Calculations on the As–Zn complex (As_N–Zn_Ga) in hexagonal gallium nitride (charge 0, spin 1/2, about Cs symmetry, nucleus: Ga with 3 N at 1.92 to 1.94 Å and 1 As at 2.28 Å, 2.28 Å from the atom with the most spin, mean of 2 alike) with hybrid DFT (HSE06) (remark: the isotropic part lacks core polarization) yield a gallium-69 contact hyperfine constant of -41.0 MHz and a ⁶⁹Ga anisotropic hyperfine parameter b (A∥ = a + 2b) of 4.00 MHz.